HSE06 predicts that Cd₂Ir₃Zr₂ (space group R3̄m) ([11̄00] axis strained uniaxially by +2.4%) has a min. optical phonon freq. at Γ (imag. as negative) of 72.60 cm⁻¹. PET-OMat-S (machine-learned potential) gives HfTi2N2 (space group Immm) (at 2.5 GPa) a min. optical phonon freq. at Γ (imag. as negative) of 117.8 cm⁻¹. MACE-MPA-0 (machine-learned potential) gives CdRb₂GeS₄ (space group I4̄) a min. optical phonon freq. at Γ (imag. as negative) of 38.09 cm⁻¹. r2SCAN gives CuPdBa₂ (space group R3m) a min. optical phonon freq. at Γ (imag. as negative) of 50.90 cm⁻¹. SevenNet-0 (machine-learned potential) gives Sc4PAsBi2 (space group P2/m) (+1.8% shear strain between [010] and [001]) a min. optical phonon freq. at Γ (imag. as negative) of 37.98 cm⁻¹. MACE-MPA-0 (machine-learned potential) gives Zn₂SnBe₂Te₅ (space group Imm2) a min. optical phonon freq. at Γ (imag. as negative) of 16.22 cm⁻¹. r2SCAN gives In₂BaS₂Se₂ (space group Cccm) a min. optical phonon freq. at Γ (imag. as negative) of 42.81 cm⁻¹, a lattice thermal conductivity (κxx + κyy + κzz)/3 at room temperature of 2.268 W/(m·K) and an orientation-averaged phonon thermal conductivity at room temperature for isotopically pure material of 2.286 W/(m·K). HSE06 predicts that Ga₃Sc₂La (space group P4/mmm) (-0.8% biaxial strain parallel to (001)) has a min. optical phonon freq. at Γ (imag. as negative) of 78.24 cm⁻¹. HSE06 gives Ga₃Cu₂ (space group P3̄m1) a min. optical phonon freq. at Γ (imag. as negative) of 83.54 cm⁻¹. r2SCAN predicts that ZnCa₂O₃ (space group Immm) has a min. optical phonon freq. at Γ (imag. as negative) of -150.5 cm⁻¹. PBEsol predicts that Sn₄CuPd₂ (space group R3̄m) (+1.6% biaxial strain parallel to (101̄0)) has a min. optical phonon freq. at Γ (imag. as negative) of 51.77 cm⁻¹. r²SCAN+D3(BJ)-ATM predicts that hexagonal Al₄SiC₄ has a min. optical phonon freq. at Γ (imag. as negative) of 84.84 cm⁻¹, an average electronic part of the relative permittivity of 7.102, a directionally averaged long-wavelength refractive index of 2.665 and a birefringence Δn (ne − no) of 0.176. PBEsol gives ScIn2Ga2N5 (space group Imm2) a min. optical phonon freq. at Γ (imag. as negative) of 78.74 cm⁻¹. PET-OMat-S (machine-learned potential) gives GaRu₃NbTi (space group Amm2) ([001] axis strained uniaxially by +1.5%) a min. optical phonon freq. at Γ (imag. as negative) of 116.6 cm⁻¹. SevenNet-l3i5 (machine-learned potential) predicts that BaLiAs (space group P4/nmm) has a min. optical phonon freq. at Γ (imag. as negative) of 53.57 cm⁻¹. MACE-MPA-0 (machine-learned potential) predicts that Al₂La₆O (space group Fm3̄m) has a min. optical phonon freq. at Γ (imag. as negative) of 19.96 cm⁻¹. PBEsol gives ordered NaVBr₂.₅Cl₀.₅ (space group Amm2) (remark: not the ground state) a min. optical phonon freq. at Γ (imag. as negative) of -57.41 cm⁻¹. MACE-MPA-0 (machine-learned potential) gives Ru₄NiCo (space group P4/mmm) a min. optical phonon freq. at Γ (imag. as negative) of 86.57 cm⁻¹. PBEsol predicts that MoSi₅C₆ (space group P3m1) has a min. optical phonon freq. at Γ (imag. as negative) of 88.48 cm⁻¹. PBEsol predicts that SnRb₂TeO₆ (space group R3) has a min. optical phonon freq. at Γ (imag. as negative) of 93.44 cm⁻¹, an average electronic part of the relative permittivity of 3.322, a directionally averaged long-wavelength refractive index of 1.823 and a birefringence Δn (ne − no) of -0.166. PBEsol gives AlW₅ (space group P4/mmm) (constrained to the Cr₅Al lattice) a min. optical phonon freq. at Γ (imag. as negative) of 107.3 cm⁻¹. PBEsol gives IrTaHf₂ (space group P4/mmm) (constrained to the Hf₂TaNi lattice) a min. optical phonon freq. at Γ (imag. as negative) of 108.4 cm⁻¹. PBEsol predicts that Mo2SiGe (space group Pmmm) has a min. optical phonon freq. at Γ (imag. as negative) of -129.9 cm⁻¹. PBEsol predicts that NaC₂O₂ (space group C2/m) has a min. optical phonon freq. at Γ (imag. as negative) of 88.08 cm⁻¹, an average electronic part of the relative permittivity of 2.655 and a directionally averaged long-wavelength refractive index of 1.629.